DFT results

Crystal, Case, Method, Remark, Energy of the heaped or upright form less the flat-lying form [eV]
"a 4-atom Mo cluster on bare WC(0001), ending in W", unreacted with the surface, PBEsol, the same calculation in r2SCAN+rVV10 missed its lab check, 1.69
Cu_5 cluster on the clean ZrN(100) surface, prior to any reaction with the substrate, PBEsol, the same calculation in r2SCAN+rVV10 missed its lab check; the flat form isn't level, -0.25
Re_3 on clean α-Al2O3(0001), prior to any reaction with the substrate, r2SCAN+rVV10, this method missed its lab check, 0.35
Al cluster (n = 5) deposited on α-cristobalite SiO2(101) with 4.9 Q³ (single) silanols per nm², prior to any reaction with the substrate, PBEsol, the same calculation in r2SCAN+rVV10 missed its lab check; may include a change of the surface itself; rests on an intact structure that is metastable against reacting with the surface, -0.20
Mo_6 cluster on the clean TiN(100) surface, prior to any reaction with the substrate, RPBE, the same calculation in r2SCAN+rVV10 missed its lab check, -0.21
Pt(111)-supported Au4 cluster, prior to any reaction with the substrate, r2SCAN+rVV10, "this method missed its lab check; a larger cell may hold a lower, longer shape; the program warned about an electronic state", 0.44
"a 5-atom Co cluster on bare Si(100), with buckled dimers (p(2×2))", unreacted with the surface, PBEsol, the same calculation in r2SCAN+rVV10 missed its lab check; an atom lies within the surface; rests on an intact structure that is metastable against reacting with the surface; its magnetic state differs between methods; the flat form isn't level, -0.10
Ta(110)-supported Ag6 cluster, prior to any reaction with the substrate, RPBE, the same calculation in r2SCAN+rVV10 missed its lab check, 0.91
a 4-atom Ti cluster on Ru(0001), unreacted with the surface, PBEsol, the same calculation in r2SCAN+rVV10 missed its lab check, 3.74
Pt_5 cluster adsorbed on a freestanding MoS2 monolayer with a top-side S vacancy concentration of 1/16, prior to any reaction with the substrate, r2SCAN+rVV10, this method missed its lab check; the flat form isn't level, -1.53
"a 5-atom Al cluster on 4H-SiC(0001), with one H on each top Si atom", unreacted with the surface, rev-vdW-DF2, "the same calculation in r2SCAN+rVV10 missed its lab check; a larger cell may hold a lower, longer shape; rests on an intact structure that is metastable against reacting with the surface", -0.10
Ru_3 on clean α-MoO3(010), prior to any reaction with the substrate, rev-vdW-DF2, the same calculation in r2SCAN+rVV10 missed its lab check; an atom lies within the surface, 0.65
"a 2-atom Au cluster on bare Ge(100), with buckled dimers (p(2×2))", unreacted with the surface, PBEsol, the same calculation in r2SCAN+rVV10 missed its lab check; may include a change of the surface itself, 1.54
a 4-atom In cluster on bare monoclinic HfO2(-111), unreacted with the surface, rev-vdW-DF2, the same calculation in r2SCAN+rVV10 missed its lab check, 0.36
Pd_4 cluster on the clean Ta-terminated θ-TaN(0001) surface, prior to any reaction with the substrate, RPBE, "the same calculation in r2SCAN+rVV10 missed its lab check; a larger cell may hold a lower, longer shape", 2.50
Ag_5 on monolayer h-BN, prior to any reaction with the substrate, PBEsol, the same calculation in r2SCAN+rVV10 missed its lab check; the program warned about an electronic state, 0.07